reaction Ti(N(CH3)2)Cp(NH)* → Ti(HN(CH3)2)CpN* on N/Ti-terminated TiN(100) / rev-vdW-DF2 (remark: further bonds break past the saddle) / length of the breaking N-H bond in the transition state 1.46 Å / N-H bond length in the transition state (forming bond) 1.27 Å / magnitude of the TS imaginary frequency with the slab atoms held fixed 1207 cm⁻¹ / net atomic Bader charges summed over the adsorbate in the transition state -0.39 e / zero-point vibrational energy correction to the forward reaction barrier -0.10 eV
reaction of adsorbed NH<sub>3</sub> with adsorbed O to give adsorbed NH<sub>2</sub> and adsorbed OH on Ru(0001) pre-covered with 11.8 O atoms per nm², A = 1.02 nm² / rev-vdW-DF2 / length of the breaking N-H bond in the transition state 2.00 Å / H-O bond length in the transition state (forming bond) 0.99 Å / magnitude of the TS imaginary frequency with the slab atoms held fixed 212 cm⁻¹ / net atomic Bader charges summed over the adsorbate in the transition state -0.63 e / zero-point vibrational energy correction to the forward reaction barrier -0.08 eV
elementary step NHN* + * → N<sub>2</sub>* + H* on W(110) / rev-vdW-DF2 / length of the breaking N-H bond in the transition state 1.45 Å / magnitude of the TS imaginary frequency with the slab atoms held fixed 1282 cm⁻¹ / net atomic Bader charges summed over the adsorbate in the transition state -1.51 e / zero-point vibrational energy correction to the forward reaction barrier -0.19 eV
elementary step NHNH* + * → NHN* + H* on Ir(111) / rev-vdW-DF2 / length of the breaking N-H bond in the transition state 1.34 Å / magnitude of the TS imaginary frequency with the slab atoms held fixed 1093 cm⁻¹ / net atomic Bader charges summed over the adsorbate in the transition state -0.31 e / zero-point vibrational energy correction to the forward reaction barrier -0.18 eV
the reaction MoO2(NH2)Br2* → MoO2(NH)Br2* + H* on Mo/N-terminated β-Mo2N(001) / rev-vdW-DF2 / length of the breaking N-H bond in the transition state 1.39 Å / magnitude of the TS imaginary frequency with the slab atoms held fixed 1311 cm⁻¹ / net atomic Bader charges summed over the adsorbate in the transition state -1.76 e / zero-point vibrational energy correction to the forward reaction barrier -0.21 eV
the reaction CH2NH* → CH2N* + H* on Pt(111) / rev-vdW-DF2 / length of the breaking N-H bond in the transition state 1.54 Å / magnitude of the TS imaginary frequency with the slab atoms held fixed 1083 cm⁻¹ / net atomic Bader charges summed over the adsorbate in the transition state -0.13 e / zero-point vibrational energy correction to the forward reaction barrier -0.19 eV
*NH<sub>3</sub> → *NH<sub>2</sub> + *H on Al<sub>3</sub>Ta(110) (Al-terminated) / rev-vdW-DF2 / length of the breaking N-H bond in the transition state 1.51 Å / magnitude of the TS imaginary frequency with the slab atoms held fixed 1343 cm⁻¹ / net atomic Bader charges summed over the adsorbate in the transition state -0.89 e / zero-point vibrational energy correction to the forward reaction barrier -0.23 eV
surface step NH<sub>3</sub>* + Cl* → NH<sub>2</sub>* + HCl* on the Al/Co-terminated (110) face of CoAl / rev-vdW-DF2 / length of the breaking N-H bond in the transition state 2.24 Å / H-Cl bond length in the transition state (forming bond) 1.32 Å / magnitude of the TS imaginary frequency with the slab atoms held fixed 118 cm⁻¹ / net atomic Bader charges summed over the adsorbate in the transition state -0.67 e / zero-point vibrational energy correction to the forward reaction barrier -0.15 eV
reaction HN(CH3)2* → N(CH3)2* + H* on Si-terminated tetragonal MoSi2(112) precovered with 2.4 N(CH3)2 per nm², A = 1.24 nm² / rev-vdW-DF2 / length of the breaking N-H bond in the transition state 1.52 Å / magnitude of the TS imaginary frequency with the slab atoms held fixed 1065 cm⁻¹ / net atomic Bader charges summed over the adsorbate in the transition state -0.66 e / zero-point vibrational energy correction to the forward reaction barrier -0.24 eV
NH<sub>2</sub>* → NH* + H* step on the Si-terminated RhSi(011) slab (MnP prototype, axes b < a < c) / rev-vdW-DF2 / length of the breaking N-H bond in the transition state 1.60 Å / magnitude of the TS imaginary frequency with the slab atoms held fixed 1051 cm⁻¹ / net atomic Bader charges summed over the adsorbate in the transition state -0.91 e / zero-point vibrational energy correction to the forward reaction barrier -0.19 eV
reaction of adsorbed N<sub>2</sub>H<sub>4</sub> with adsorbed O to give adsorbed NH<sub>2</sub>NH and adsorbed OH on Mo(110) pre-covered with 6.2 O atoms per nm², A = 1.12 nm² / rev-vdW-DF2 / length of the breaking N-H bond in the transition state 1.39 Å / H-O bond length in the transition state (forming bond) 1.21 Å / magnitude of the TS imaginary frequency with the slab atoms held fixed 1281 cm⁻¹ / net atomic Bader charges summed over the adsorbate in the transition state -1.02 e / zero-point vibrational energy correction to the forward reaction barrier -0.16 eV
the reaction Ta(CH3)2(NH3)Cl2* → Ta(CH3)2(NH2)Cl2* + H* on N-terminated ε-TaN(10-11) / rev-vdW-DF2 (remark: further bonds break past the saddle) / length of the breaking N-H bond in the transition state 1.52 Å / magnitude of the TS imaginary frequency with the slab atoms held fixed 906 cm⁻¹ / net atomic Bader charges summed over the adsorbate in the transition state -0.16 e / zero-point vibrational energy correction to the forward reaction barrier -0.19 eV
elementary step CNHC* + * → CNC* + H* on Ni(111) / rev-vdW-DF2 / length of the breaking N-H bond in the transition state 1.42 Å / magnitude of the TS imaginary frequency with the slab atoms held fixed 1489 cm⁻¹ / net atomic Bader charges summed over the adsorbate in the transition state -0.85 e / zero-point vibrational energy correction to the forward reaction barrier -0.21 eV
the reaction NH3* + I* → NH2* + HI* on Si-terminated IrSi(011) (axes b < a < c) / rev-vdW-DF2 / length of the breaking N-H bond in the transition state 2.50 Å / H-I bond length in the transition state (forming bond) 1.65 Å / magnitude of the TS imaginary frequency with the slab atoms held fixed 318 cm⁻¹ / net atomic Bader charges summed over the adsorbate in the transition state -0.60 e / zero-point vibrational energy correction to the forward reaction barrier -0.21 eV
the reaction (CH3)3CNH* → (CH3)3CN* + H* on Si-terminated Mo3Si(110) / rev-vdW-DF2 / length of the breaking N-H bond in the transition state 1.39 Å / magnitude of the TS imaginary frequency with the slab atoms held fixed 1274 cm⁻¹ / net atomic Bader charges summed over the adsorbate in the transition state -1.05 e / zero-point vibrational energy correction to the forward reaction barrier -0.20 eV
the reaction NH3* + O* → NH2* + OH* on Co/Si-terminated CoSi2(110) / rev-vdW-DF2 (remark: the saddle has no imaginary mode on a rigid slab) / length of the breaking N-H bond in the transition state 2.17 Å / H-O bond length in the transition state (forming bond) 1.00 Å / net atomic Bader charges summed over the adsorbate in the transition state -1.58 e / zero-point vibrational energy correction to the forward reaction barrier -0.08 eV
*CH<sub>3</sub>NH → *CH<sub>3</sub>N + *H on RuAl(100) (Al-terminated) / rev-vdW-DF2 / length of the breaking N-H bond in the transition state 1.50 Å / magnitude of the TS imaginary frequency with the slab atoms held fixed 1066 cm⁻¹ / net atomic Bader charges summed over the adsorbate in the transition state -1.38 e / zero-point vibrational energy correction to the forward reaction barrier -0.22 eV
hydrogen transfer from CNH* to the Sc/Si-terminated ScSi(010) surface (c < a < b axis convention) to give CN* and H* / rev-vdW-DF2 / length of the breaking N-H bond in the transition state 1.45 Å / magnitude of the TS imaginary frequency with the slab atoms held fixed 1039 cm⁻¹ / net atomic Bader charges summed over the adsorbate in the transition state -1.15 e / zero-point vibrational energy correction to the forward reaction barrier -0.17 eV
the reaction NH2CH2CH2N* → NHCH2CH2N* + H* on Al/Ni-terminated NiAl(110) / rev-vdW-DF2 / length of the breaking N-H bond in the transition state 1.70 Å / magnitude of the TS imaginary frequency with the slab atoms held fixed 512 cm⁻¹ / net atomic Bader charges summed over the adsorbate in the transition state -1.88 e / zero-point vibrational energy correction to the forward reaction barrier -0.25 eV
CHNH<sub>2</sub>* -> CHNH* + H* on PtSi(011) with Si termination, in the b < a < c setting / rev-vdW-DF2 / length of the breaking N-H bond in the transition state 1.49 Å / magnitude of the TS imaginary frequency with the slab atoms held fixed 1211 cm⁻¹ / net atomic Bader charges summed over the adsorbate in the transition state -0.65 e / zero-point vibrational energy correction to the forward reaction barrier -0.20 eV
*CH<sub>3</sub>C(CH<sub>2</sub>)NH<sub>2</sub> → *CH<sub>3</sub>C(CH<sub>2</sub>)NH + *H on NiSi<sub>2</sub>(111) (Si-terminated) / rev-vdW-DF2 / length of the breaking N-H bond in the transition state 1.49 Å / magnitude of the TS imaginary frequency with the slab atoms held fixed 909 cm⁻¹ / net atomic Bader charges summed over the adsorbate in the transition state -0.61 e / zero-point vibrational energy correction to the forward reaction barrier -0.18 eV
*NH<sub>2</sub>NH → *NHNH + *H on the Hf/N-terminated HfN(100) facet / rev-vdW-DF2 (remark: the program warned about an electronic state) / length of the breaking N-H bond in the transition state 1.54 Å / magnitude of the TS imaginary frequency with the slab atoms held fixed 1299 cm⁻¹ / net atomic Bader charges summed over the adsorbate in the transition state -0.99 e / zero-point vibrational energy correction to the forward reaction barrier -0.19 eV
formation of NH<sub>2</sub>* and HF* from NH<sub>3</sub>* and F* on the Si-terminated (021) surface of C49-TiSi<sub>2</sub> (lattice constants a < c < b) / rev-vdW-DF2 / length of the breaking N-H bond in the transition state 1.57 Å / H-F bond length in the transition state (forming bond) 1.01 Å / magnitude of the TS imaginary frequency with the slab atoms held fixed 60 cm⁻¹ / net atomic Bader charges summed over the adsorbate in the transition state -0.79 e / zero-point vibrational energy correction to the forward reaction barrier -0.09 eV
decomposition CHNH<sub>2</sub>* → CHNH* + H* over Ni-terminated δ-Ni<sub>2</sub>Si(100), indexed with b < a < c / rev-vdW-DF2 / length of the breaking N-H bond in the transition state 1.37 Å / magnitude of the TS imaginary frequency with the slab atoms held fixed 1209 cm⁻¹ / net atomic Bader charges summed over the adsorbate in the transition state -0.18 e / zero-point vibrational energy correction to the forward reaction barrier -0.19 eV